When CuAsOSe [P21, monoclinic] is calculated with r2SCAN meta-GGA, the bulk modulus K is 24 GPa.